Computed values

compound & symmetry & system & functional & result \\
\hline
B1 VC & - & - & PET-MAD-S 1.6 (machine-learned potential) & highest Gamma-point phonon wavenumber of the calculated cell 601.6 cm⁻¹ \\
SrPbO2 & P4mm & - & LDA & highest Gamma-point phonon wavenumber of the calculated cell 445.3 cm⁻¹ \\
MgZn2O3 & Immm & - & HSE06 & highest Gamma-point phonon wavenumber of the calculated cell 605.6 cm⁻¹ \\
Sc2Se2S & Immm & - & r2SCAN & highest Gamma-point phonon wavenumber of the calculated cell 309.7 cm⁻¹ \\
Hg2Cd4TeSSe4 & Cm & - & r2SCAN & highest Gamma-point phonon wavenumber of the calculated cell 259.2 cm⁻¹; mixing energy relative to HgCd2SSe2 and HgCd2TeSe2 in the P3m1 structure 0.959 meV atom⁻¹ \\
ScTeSe & Cm & - & r2SCAN & highest Gamma-point phonon wavenumber of the calculated cell 276.3 cm⁻¹; mixing energy relative to ScSe2 and ScTe2 in the C2/m structure 29.82 meV atom⁻¹ \\
stannite Zn2CuInS4 & I-42m & - & LDA & highest Gamma-point phonon wavenumber of the calculated cell 346.3 cm⁻¹ \\
Ba2ZnTeO6 & Fm-3m & - & r2SCAN & highest Gamma-point phonon wavenumber of the calculated cell 697.7 cm⁻¹ \\
NaLiZrSe3 & C2/m & - & PBEsol & highest Gamma-point phonon wavenumber of the calculated cell 278.7 cm⁻¹; mixing energy relative to Na2ZrSe3 and Li2ZrSe3 in the C2/m structure 5.798 meV atom⁻¹; reciprocal of the direction-averaged inverse hole effective mass 0.385 m_e \\
rock-salt GeSe & - & - & r2SCAN+rVV10 & highest Gamma-point phonon wavenumber of the calculated cell 108.3 cm⁻¹ \\
NiGa2S4 & C2/m & uniaxial strain ∥ [010]: -4.5% & rVV10 & highest Gamma-point phonon wavenumber of the calculated cell 402.8 cm⁻¹; largest local spin magnetic moment μ_spin 1.167 Bohr magnetons; E(ε) − E(0) 14.56 meV atom⁻¹; applied uniaxial stress (σ > 0 for tension) -5.216 GPa \\
C4BiSbO6 & Cm & - & MACE-MPA-0+D3(BJ) (machine-learned potential) & highest Gamma-point phonon wavenumber of the calculated cell 1732 cm⁻¹; mixing energy relative to C2BiO3 and C2SbO3 in the C2/m structure 6.541 meV atom⁻¹ \\